Simulation summary

formula	symmetry	theory	mixing enthalpy with respect to I-42d MgZrNi2Bi2 and I-42d MgTiNi2Bi2 [meV/atom]
Mg2ZrTiNi4Bi4	I-4	DFT-PBEsol	3.176